{"compound": "CoFe", "system": "(010)-cut slab, film thickness ~10 Å, {110}-oriented with respect to the parent cubic axes, Ti in place of the outermost Fe", "method": "PBEsol", "remark": "doubtful", "density of states within about 0.2 eV of the Fermi energy [states/eV per atom]": 1.033, "spin polarisation near the Fermi level [%]": -35.71, "max. atomic spin moment ms [Bohr magnetons]": 2.597}
{"compound": "ordered W0.75Mo0.25S2", "space_group": "Cm", "system": "two-dimensional crystal, layer count 2", "method": "PBE+D3(BJ)", "remark": "doubtful", "CBM depth below vacuum [eV]": 3.93}
{"compound": "MgMnMo2N4", "space_group": "P-3m1", "system": "C substitutional on N (next to 3 Mn and 3 Mo), 6.25% C substitution", "method": "PBEsol", "density of states within about 0.4 eV of the Fermi energy [states/eV per atom]": 0.286, "spin polarisation near the Fermi level [%]": -1.96, "total magnetic moment per cell [Bohr magnetons]": 7.808, "max. atomic spin moment ms [Bohr magnetons]": 1.742}
{"compound": "carbon (C)", "space_group": "I41/amd", "system": "substitutional N impurity, (001)-oriented, in-plane biaxial strain of -1%, 1 of 32 sites doped", "method": "PBE", "remark": "doubtful: it includes the strain energy of another functional's geometry", "ΔE_sub [eV]": 4.59}
{"compound": "Ga2NAs (11-20) surface", "space_group": "P3m1", "system": "7.3-Å-thick slab", "method": "PBE+D3(BJ)", "IP [eV]": 4.98}
{"compound": "MnFePdSi (110) surface", "space_group": "F-43m", "system": "4.1-Å-thick slab", "method": "MACE-MPA-0 (machine-learned potential)", "specific surface energy [J/m2]": 1.32}
{"compound": "RuNiAl2", "space_group": "Fm-3m", "system": "neutral antisite Al on the Ru sublattice, 32-atom supercell, elemental reference states", "method": "PBEsol", "E_f [eV]": 1.87}
{"compound": "TiVW2N2", "space_group": "Imm2", "method": "PET-OMAD-S (machine-learned potential)", "lowest optical-branch frequency at the BZ center (negative for an imaginary mode) [1/cm]": 128.2}